Task: estimate the PBEsol result for monoclinic WMo5 intermetallic (P2/m, monoclinic).
Answer: avg. NN distance at the W site (8 neighbors) 2.719 Å

Task: estimate the PBEsol result for monoclinic WP2.
Answer: avg. NN distance at the W site (8 neighbors) 2.518 Å